First-principles data

bixbyite In2O3 (Ia-3), N on O's site next to Zn on In's site, charge -1, spin 1/2, on the In site with 6 O at a mean 2.19 Å, about C1 symmetry
functional: PBEsol on HSE06 geometries
net spin magnetization summed over all In sites: -0.01 electrons
net spin magnetization summed over all N sites: 0.80 electrons
net spin magnetization summed over all O sites: 0.18 electrons
net spin magnetization summed over all Zn sites: 0.02 electrons

zinc-blende indium monophosphide, Si_In-Va_P pair, q = +1, S = 1/2, approximate Cs symmetry
functional: DD-PBE0 on HSE06 geometries
net spin magnetization summed over all In sites: 0.18 electrons
net spin magnetization summed over all P sites: 0.33 electrons
net spin magnetization summed over all Si sites: 0.49 electrons